Calculated properties

When the point defect V_Al× (site 1 of 3) in TiRh6Al5 (Cmmm, orthorhombic) (36-atom cell) is calculated with r²SCAN-L, the density of states within about 0.4 eV of the Fermi level is 0.323 states/eV per atom.
We ran rVV10 on As2Te5 (C2/m) and found that its density of states within about 0.4 eV of the Fermi level is 0.236 states/eV per atom.